Simulation summary

| Formula | Space group | System | Theory | Remark | Result |
|---|---|---|---|---|---|
| bare InP(110) | - | reaction MeOH → OMe* + H* (dissociative adsorption), 1.47 nm² cell | HSE06-D3(BJ)//r2SCAN+rVV10 | r2SCAN+rVV10 missed its lab check on barriers | activation energy from the adsorbed state 1.55 eV; transition state energy with respect to the isolated reactants 0.57 eV; reverse barrier height Eb,rev 0.98 eV |
| β-Si3N4(0001) with a mixed termination of 6.0 NH2 nm⁻² and 6.0 NH nm⁻² | - | etch step (*N)2Si(OH)2 + HF(g) → (*N)SiF(OH)2 + *NH (HF breaking the Si-N back bond; once the site has reacted with 1 H2O; the site also has a dative bond to *NH2), supercell cross-section 1.50 nm² | r2SCAN+rVV10 | not checked against measurements | reactant adsorption energy (negative if bound) -0.86 eV |
| Ir(111), with a quarter layer of O in fcc hollows (2×2) | - | surface Ir atom (bonded to 9 Ir, and to Cl of the adsorbate; 1.2 Å below the adsorbate-free surface's top heavy atom; one of 2 alike) beside reacted NbCl5 (split into Cl4Nb (on Ir and O) and Cl (on Ir)), coverage 0.98 per nm² | r2SCAN on r2SCAN+rVV10 geometries | other products may be lower | Ir Bader charge (ground state) 0.16 e; Bader charge on Ir in the core-hole state, including the charge of the hole -0.03 e; range of initial-state Ir 4f7/2 core-level shifts among like atoms (max − min) 0.09 eV |
| 3-atom Al cluster on the hydroxylated m-HfO2 (-111) surface, with terminal and bridging OH coverages of 2.3 and 2.3 nm⁻² | - | prior to any reaction with the substrate | DFT (PBEsol) | the same calculation in r2SCAN+rVV10 missed its lab check; rests on an intact structure that is metastable against reacting with the surface | total energy difference, heaped or upright configuration minus flat-lying configuration 0.08 eV |
| rutile TiO2 | P42/mnm | Ru on Ti's site, net spin 2 μB at charge 0 and 1 μB at charge -1 | HISS | depends on the cell's size; the host also self-traps holes; such barriers missed their lab check, and real ones can be far lower | classical activation energy for hole capture at charge -1, from the CC diagram 0.94 eV; non-radiative hole-capture barrier by Marcus theory, starting from charge state -1 0.94 eV |
| individual Mo adatom at the Ti(0001) B-step with triangular microfacets | - | - | RPBE | the same calculation in r2SCAN+rVV10 missed its lab check on metal adatoms; the adatom is metastable, as it's lower once it enters or rearranges the surface | ΔE_ads at the bottom of the step, from the free atom (negative for exothermic adsorption) -5.137 eV |
| splitting of SiHN(CH3)2* into N(CH3)2* and SiH* on the scandium/silicon-terminated (010) face of ScSi (c the shortest axis, b the longest) | - | - | optB88-vdW//rev-vdW-DF2 | not checked against measurements | reaction energy with each species adsorbed separately -0.46 eV |
| SiMe3(NMe2) adsorbed on bare amorphous Al2O3 | - | molecular adsorbate, areal density 0.90 nm⁻² | r2SCAN+rVV10 | one small patch, and a learned potential made the glass; at best metastable, as a reacted form is lower in r2SCAN+rVV10 | adsorption-induced deformation energy of the surface 0.44 eV; adsorbate preparation energy 0.25 eV; interaction energy of the deformed adsorbate and surface -2.64 eV; E_ads,nl (nonlocal dispersion part of the adsorption energy) -0.39 eV |
| freestanding ZrO2 membrane with (100) faces and 6 cation layers, derived from the polar oIII polymorph (Pca2_1) | - | c-polar, 1×2 surface cell (51 Å²), clean faces, 2 Sm_Zr + 1 V_O, in the middle of the film | r2SCAN+rVV10 | not checked against measurements; the doped film is only metastable | mean effective coordination number (ECoN) of Sm 6.1; average bond length d_avg at the Sm site 2.298 Å; average q_Bader(Sm) 2.10 e; Sm–Sm nearest-neighbour separation 3.68 Å; minimum distance r_min from Sm to the O vacancy site 2.03 Å; average change in host bond vectors far from the dopant sites 0.13 Å |
| NiSi2 (nickel disilicide) | No. 225 | Ga dopant on a Si site (Ga_{Si}), chemical potentials bounded by the elemental phases or spontaneous vacancy formation, competing compounds not considered | RPBE on r2SCAN geometries | not checked against measurements | heat of solution of bulk gallium at the Ni-rich limit -0.65 eV; heat of solution of bulk gallium at the Si-rich limit -0.18 eV |
| non-crystalline In-Ga oxide of metal composition In:Ga = 1:5 | - | Ga atom (bonded to 4 O at 1.81 to 1.88 Å), melt-quench model no. 4, without defects | DFT (r2SCAN) | such values missed their lab check; a learned potential made the glass | C_Q(⁷¹Ga) 22.9 MHz; quadrupolar asymmetry 0.49 |
| HfSe2-supported HfSSe layer (Se-Hf-S upward) in AbC BaC registry | - | stacking listed bottom to top, anions in uppercase, layers strained to a common in-plane lattice constant | HSE06-D3(BJ) on r2SCAN+rVV10 geometries | not checked against measurements; sensitive to the layer spacing, which this method didn't relax | ΔE vs. AbC AcB stacking 2.15 meV per unit cell |
| a-SiO2/(-201) β-Ga2O3 heterostructure | - | Si atom (bonded to 4 O at 1.61 to 1.73 Å; 2.9 Å from the defect's centre; 0.3 Å into the amorphous SiO2 from the interface) at an O vacancy (charge +2; 1.3 Å into the amorphous SiO2 from the interface) in a stack | PBEsol ΔSCF on HSE06 geometries | atoms' shifts narrowly missed their lab check; one small model of the interface; includes a wider rearrangement of the stack; atoms move off their sites; the frozen core made Si's shifts 12% too large in test molecules | Si 2p core-level shift with respect to the mean binding energy in the interior of a-SiO2 without the defect 0.80 eV; initial-state contribution to the Si 2p core-level shift relative to the mean line position inside defect-free amorphous SiO2 1.28 eV; final-state contribution to the Si 2p core-level shift relative to the mean line inside defect-free amorphous SiO2 -0.48 eV |
| the gas-phase abstraction Ir(cod)Cp + H → Ir(cyclo[CH2CH2CHCHCH2CHCHCH])Cp + H2 | - | cod: 1,5-cyclooctadiene | transition-state theory with Eckart tunneling on ωB97M-V//ωB97X-D3(BJ) | not checked against measurements | log10 of the ratio of reaction rate to collision rate at 100 °C in the high-pressure limit -4.5; log10 of the ratio of reaction rate to collision rate at 200 °C in the high-pressure limit -4.0; log10 of the ratio of reaction rate to collision rate at 300 °C in the high-pressure limit -3.7; log10 of the ratio of reaction rate to collision rate at 400 °C in the high-pressure limit -3.5 |
| O vacancy with extra NH, near the a-SiO2/a-InGaZnO4 interface | - | 6.4 Å from interface 1 on the amorphous InGaZnO4 side | hybrid DFT (HSE06) | one site in one model; a nearby site is lower; a lower state of another sort isn't counted; a lower structure may be missing; the passivant doesn't stay bonded at the defect; includes a wider rearrangement of the stack; an unsure charge correction; not checked against measurements | reaction energy for passivation with N2 and H2 molecules as sources and sinks of atoms (negative if exothermic), EF at mid-gap of amorphous InGaZnO4 -0.79 eV; passivation reaction energy (negative if exothermic) from NH3, releasing H2, Fermi level at mid-gap of amorphous InGaZnO4 0.32 eV |
| zinc-blende boron phosphide | - | Pb dopant on a B site (Pb_{B}) | DFT (r2SCAN) | - | nearest-neighbour Pb–P distance, charge state +1 2.35 Å; off-centre displacement of the Pb atom at charge +1 0.08 Å; nearest-neighbour Pb–P distance, charge state 0 2.37 Å; off-centre displacement of the Pb atom at charge 0 0.10 Å |